{"formula": "CaB2Se4", "sg": "I4/m, tetragonal", "xc": "PET-OMAD-S (machine-learned potential)", "remark": "without LO-TO splitting", "highest-frequency Γ mode without LO–TO splitting [cm-1]": 698}
{"formula": "tin oxalate", "sg": "C2/c, monoclinic", "xc": "r2SCAN+rVV10", "remark": "doubtful", "electron effective mass [m0]": 3.72}
{"formula": "Ga4BPAs4", "sg": "Imm2, orthorhombic", "xc": "r²SCAN", "computed Eg^dir [eV]": 0.496}
{"formula": "anti-ThCr2Si2-type Dy2BiO2", "case": "P = 2.5 GPa", "xc": "PBEsol+SOC", "computed band-gap energy [eV]": 0.00, "lab value": "Dy2BiO2 (ThCr2Si2 type, I4/mmm) at ambient pressure: band gap = 0 eV (a metal, no gap)"}